Calculated properties

α-quartz GeO2 (P3121), P on Ge's site, charge +1, C2 symmetry; PBEsol at r2SCAN's lattice; average distance between the defect P atom and 4 neighboring O atoms 1.552 Å